{"compound": "LiAgCdSiS4", "space_group": "I-4", "system": "element: Ag", "method": "r2SCAN, initial state alone", "average Ag 3d5/2 binding energy in the initial-state approximation [eV]": 366.03, "span of 3d5/2 core-level energies over all silver sites without final-state effects [eV]": 0.00}